{"formula": "VGeO4", "sg": "I-4", "xc": "HLE16", "largest local spin magnetic moment μ_spin [Bohr magnetons]": 1.223}
{"formula": "Pu2O2S", "sg": "P-3m1", "case": "(10-11)-oriented surface, 8.8 Å slab", "xc": "r2SCAN", "remark": "doubtful: the cell isn't fully relaxed", "largest local spin magnetic moment μ_spin [Bohr magnetons]": 5.097}
{"formula": "Tl2MnSnTe4", "sg": "I-42m", "xc": "r2SCAN+rVV10", "remark": "not the ground state", "largest local spin magnetic moment μ_spin [Bohr magnetons]": 4.518}
{"formula": "LiFeTi2O6", "sg": "R3", "xc": "MS2", "remark": "not the ground state", "largest local spin magnetic moment μ_spin [Bohr magnetons]": 4.059}